Simulation summary

[G₀W₀@r2SCAN (with r2SCAN's spin-orbit coupling added)] WBi6O12 (No. 148): calculated direct QP gap (G₀W₀+SOC) = 3.49 eV, calculated difference between the direct and fundamental band gaps (G0W0+SOC) = 0.41 eV
[G₀W₀@r2SCAN (with r2SCAN's spin-orbit coupling added)] scheelite WSrO4: calculated direct QP gap (G₀W₀+SOC) = 7.00 eV, calculated difference between the direct and fundamental band gaps (G0W0+SOC) = 0.00 eV
[G₀W₀@r2SCAN (with r2SCAN's spin-orbit coupling added)] rock-salt BaO (Fm-3m): calculated direct QP gap (G₀W₀+SOC) = 3.81 eV, calculated difference between the direct and fundamental band gaps (G0W0+SOC) = 0.00 eV
[G₀W₀@r2SCAN (with r2SCAN's spin-orbit coupling added)] TiAg2Cs2Te4 (No. 21): calculated direct QP gap (G₀W₀+SOC) = 2.25 eV, calculated difference between the direct and fundamental band gaps (G0W0+SOC) = 0.27 eV